Compound; Symmetry; System; Functional; Bader charge of the Nb atom in charge state +2 [e]; Bader charge of the Nb atom in charge state +1 [e]; Bader charge of the Nb atom in charge state 0 [e]
Mg3CdTe4 (magnesium cadmium telluride); P-43m; niobium substitutional on cadmium (Nb_Cd), alloy with ordered site occupancies; r2SCAN+rVV10; 1.38; 1.24; 1.03